WZr2N3 (Immm) was studied in HSE06, where its density of states within about 0.2 eV of the Fermi level equals 0.287 states/eV per atom.
Within PBEsol, ZnCeLaCa (I4/mmm) is found to have a density of states within about 0.2 eV of the Fermi level of 3.180 states/eV per atom, a spin polarisation near the Fermi level of 58.06 %, a shear modulus (Hill average) of 14.74 GPa, a Young's modulus (Hill average) of 37.24 GPa, an elastic constant C11 of 63.82 GPa and an elastic constant C12 of 16.21 GPa.
Al5Ga (P-3m1) was studied in HSE06, where its density of states within about 0.2 eV of the Fermi level equals 0.327 states/eV per atom.
ZrSi2 (Cmcm) (-1% biaxial strain in the (001) plane) was studied in r2SCAN+rVV10, where its density of states within about 0.2 eV of the Fermi level equals 0.205 states/eV per atom, its energy relative to the unstrained cell equals 2.711 meV/atom and its mean in-plane stress, positive in tension equals -2.682 GPa.
Within BEEF-vdW, AuGeTe4 (C2/m) (+2.4% (010) biaxial strain, out-of-plane dimension fixed) is found to have a density of states within about 0.2 eV of the Fermi level of 0.575 states/eV per atom, an energy relative to the unstrained cell of 5.353 meV/atom and a mean in-plane stress, positive in tension of 1.089 GPa.
SnV2 (I4/mmm) (pressurized to 9 GPa) was studied in r2SCAN+SOC, where its density of states within about 0.2 eV of the Fermi level equals 0.617 states/eV per atom and its mean Fermi velocity equals 3.415 10⁵ m/s.
InTeS (Cmcm) (pressurized to 3 GPa) was studied in PBEsol+D3(BJ)+SOC (remark: doubtful: the result may owe much to the strain of another method's geometry), where its density of states within about 0.2 eV of the Fermi level equals 0.228 states/eV per atom.
ZrTiTe4 (P2/m) was studied in LDA, where its density of states within about 0.2 eV of the Fermi level equals 0.366 states/eV per atom.
Au2GeSe3 (Imm2) was studied in HSE12s+SOC, where its density of states within about 0.2 eV of the Fermi level equals 0.124 states/eV per atom.
ordered Al0.75In0.25Se (Pm-3m) (ε = +1.6% along [110], all other strain components zero) was studied in TM, where its density of states within about 0.2 eV of the Fermi level equals 0.479 states/eV per atom, its energy relative to the unstrained cell equals 1.445 meV/atom and its uniaxial stress, positive in tension equals 1.354 GPa.
Within HISS, Pt2Zr2Ca (I4/mmm) is found to have a density of states within about 0.2 eV of the Fermi level of 0.321 states/eV per atom.
Ru2WNbTa2 (Cmmm) (uniaxially strained by +3% along [001]) was studied in r2SCAN-L, where its density of states within about 0.2 eV of the Fermi level equals 0.662 states/eV per atom.
CoCuSn2 (P-3m1) was studied in LDA, where its density of states within about 0.2 eV of the Fermi level equals 0.604 states/eV per atom and its mean Fermi velocity equals 5.668 10⁵ m/s.
InSn2N (R-3m) was studied in rev-vdW-DF2, where its density of states within about 0.2 eV of the Fermi level equals 0.339 states/eV per atom and its mean Fermi velocity equals 9.949 10⁵ m/s.
AlPtNiZn (I-4m2) was studied in HSE12, where its density of states within about 0.2 eV of the Fermi level equals 0.193 states/eV per atom and its mean Fermi velocity equals 11.46 10⁵ m/s.
AlGaNbTi (Pmmm) (-2% (100) biaxial strain) was studied in r²SCAN, where its density of states within about 0.2 eV of the Fermi level equals 0.488 states/eV per atom, its mean Fermi velocity equals 5.334 10⁵ m/s, its energy relative to the unstrained cell equals 5.989 meV/atom and its mean in-plane stress, positive in tension equals -3.490 GPa.
MnBaAs (P4/nmm) was studied in HSE06 (remark: doubtful: it relaxed to a cell whose proportions differ from the given one's by over 8%), where its density of states within about 0.2 eV of the Fermi level equals 0.200 states/eV per atom, its spin polarisation near the Fermi level equals -63.74 %, its shear modulus (Hill average) equals 15.81 GPa, its Young's modulus (Hill average) equals 39.17 GPa, its elastic constant C11 equals 83.60 GPa and its elastic constant C12 equals 14.18 GPa.
ZrTaAl (Imma) was studied in rMS-RPBEl, where its density of states within about 0.2 eV of the Fermi level equals 0.889 states/eV per atom.
GaSrB2O6 (R-3) (+1% (0001) biaxial strain, out-of-plane dimension fixed) was studied in optB88-vdW, where its density of states within about 0.2 eV of the Fermi level equals 0.749 states/eV per atom.
V4NbTi (F-43m) was studied in r²SCAN, where its density of states within about 0.2 eV of the Fermi level equals 1.938 states/eV per atom, its Drude plasma energy (mean over directions) equals 3.622 eV and its resistivity times mean free path, ρλ (mean over directions) equals 6.883 10⁻¹⁶ Ω m².
PbSc2 (P6_3/mmc) (at the lattice parameters of Sc2Sn) was studied in PBEsol, where its density of states within about 0.2 eV of the Fermi level equals 1.601 states/eV per atom.
Al6TaW (C2/m) was studied in LDA, where its density of states within about 0.2 eV of the Fermi level equals 0.412 states/eV per atom.
Within r²SCAN, GeSb2Se2Te2 (R-3m) (+1% biaxial strain in the (10-10) plane) is found to have a density of states within about 0.2 eV of the Fermi level of 0.108 states/eV per atom, an energy relative to the unstrained cell of 1.520 meV/atom and a mean in-plane stress, positive in tension of 0.870 GPa.
PtRh2Ru (I-4m2) (uniaxially strained by +1% along [001]) was studied in HSE06, where its density of states within about 0.2 eV of the Fermi level equals 0.882 states/eV per atom, its mean Fermi velocity equals 5.815 10⁵ m/s, its energy relative to the unstrained cell equals 1.377 meV/atom and its uniaxial stress, positive in tension equals 3.235 GPa.
Al5AgTi (P4/mmm) was studied in HSE06, where its density of states within about 0.2 eV of the Fermi level equals 0.291 states/eV per atom.
Within r²SCAN, WTi2Ta3 (Cmmm) is found to have a density of states within about 0.2 eV of the Fermi level of 1.185 states/eV per atom.
Ga2Cu2Ba (I4/mmm) was studied in vdW-DF-cx, where its density of states within about 0.2 eV of the Fermi level equals 0.608 states/eV per atom.
Within r²SCAN, BaPdO3 (Pm-3m) is found to have a density of states within about 0.2 eV of the Fermi level of 0.981 states/eV per atom and an energy relative to the P63mc structure of 165.2 meV/atom.
AlBNP (Pmm2) (-3% (010) biaxial strain) was studied in PBEsol, where its density of states within about 0.2 eV of the Fermi level equals 0.171 states/eV per atom, its mean Fermi velocity equals 8.402 10⁵ m/s and its mean in-plane stress, positive in tension equals -4.952 GPa.
Fe3CoPd2 (P4/mmm) was studied in rVV10, where its density of states within about 0.2 eV of the Fermi level equals 0.926 states/eV per atom, its spin polarisation near the Fermi level equals -69.72 % and its largest spin moment on one atom equals 2.880 μB.
Within r²SCAN, Pt3Mo (R-3m) is found to have a density of states within about 0.2 eV of the Fermi level of 0.770 states/eV per atom and a mean Fermi velocity of 5.664 10⁵ m/s.
AlAgTi (P6_3/mmc) was studied in r²SCAN (remark: doubtful: the average over energy may be far from the value at the Fermi level itself, and can even change the other way), where its density of states within about 0.2 eV of the Fermi level equals 0.905 states/eV per atom.